Compound	Space group	Method	Lattice constant a [Å]	Lattice constant c [Å]
Al₂Cr₁₅Er₂	#166	GGA-PBE	8.447	12.65